At the r2SCAN molecular dynamics level, one impact of a neutral 25 eV Ar atom on α-Al2O3(0001) covered by 15.3 bridging OH groups per nm² (perpendicular incidence, aimed 0.1 Å off the highest Al atom, path 1.63 Å from H (0.8 Å above the top) and 1.67 Å from H (0.8 Å above the top), substrate at 0 K, depths from the host's highest atom, positive downward, negative above) (remark: the total energy wasn't well conserved; one trajectory, not a mean) shows an E_kin,slab(t = 67.5 fs) of 6.85 eV, an E_kin,slab(t = 88.5 fs) of 9.28 eV, an E_kin,slab(t = 103.5 fs) of 8.91 eV, an E_kin,slab(t = 117 fs) of 8.64 eV, an E_kin,slab(t = 129 fs) of 8.88 eV and an E_kin,slab(t = 141 fs) of 7.58 eV.
According to PBEsol ΔSCF on r2SCAN geometries, vanadium (V, which isn't a vacancy) on Si's site in Si2N2O (space group Cmc21) (charge +1, atom: Si with 1 O at 1.61 Å and 3 N at 1.71 to 1.76 Å, 3.0 Å from the defect) (remark: such values missed their lab check; the frozen core may make Si's shifts 10 to 20% too large) has an EB(Si 2p) − EB(Si 2p, perfect crystal) of 0.75 eV.
At the binary-encounter-Bethe (BEB) theory on G0W0 levels//ωB97X-D3(BJ) level, gaseous InCl2(PH3) (name: dichloro(phosphine)indium) (remark: not checked against measurements) shows a total electron impact ionisation cross-section at 10 eV of 0.227 Å², a total electron impact ionisation cross-section at 12 eV of 1.06 Å², a total electron impact ionisation cross-section at 15 eV of 3.53 Å², a total electron impact ionisation cross-section at 20 eV of 7.52 Å², a total electron impact ionisation cross-section at 30 eV of 12.5 Å² and a total electron impact ionisation cross-section at 50 eV of 16.2 Å².
According to r²SCAN, InAs (F-43m) at a substitutional Hf doping level of 5.6×10²⁰ cm⁻³ (In-site dopant fraction x = 3.12%) (regular array of uncharged dopant atoms, r2SCAN+rVV10-optimized cell of the undoped host, spin-orbit effects omitted) (remark: not checked against measurements; dopant states pin the Fermi level, so the carrier count is an estimate) has a percentage contribution of hafnium to the conduction band minimum (CBM) of 0.6 % and a CB edge exchange splitting (minority spin minus majority spin) of 0.005 eV.
According to ωB97X-D3(BJ), gaseous Pt(MeCp)HMe2 (name: hydridodimethyl(methylcyclopentadienyl)platinum) has a distance from the Pt centre to the nearest ligand C atom of 2.055 angstrom, a longest Pt–C distance from the central atom to a ligand of 2.323 angstrom, a center–ligand internuclear distance R(Pt–H) of 1.545 angstrom, a θ(C–Pt–C) of 86 °, a C-Pt-H bond angle (min.) of 82 ° and a largest angle subtended at Pt by C and H of 83 °.
At the r²SCAN level, S_i in CoSi (space group P2_13) (H2S and H2 partial pressures of 1 bar each, compound formation neglected) (remark: not checked against measurements; the small cell strains the interstitial, raising its energy) shows a log10 of the equilibrium concentration of dissolved S in atoms per host atom at 100 °C of -100.4, a log10 of the equilibrium concentration of dissolved S in atoms per host atom at 400 °C of -56.9 and a log10 of the equilibrium concentration of dissolved S in atoms per host atom at 800 °C of -36.5.
At the HSE06 level, Si_Mo in 2H-MoS2 (space group P6_3/mmc) shows a charge-state transition level (−1/−2) under the CBM of 0.57 eV.
According to r2SCAN with semicore states, a Ga atom (bonded to 4 O at 1.80 to 1.86 Å) (the higher in coupling of 2 such) in amorphous In-Ga-Zn oxide (In:Ga:Zn = 2:3:1) (defect-free, quenched sample 7) (remark: such values missed their lab check; a learned potential made the glass) has a gallium-71 quadrupolar coupling C_Q of 20.1 MHz.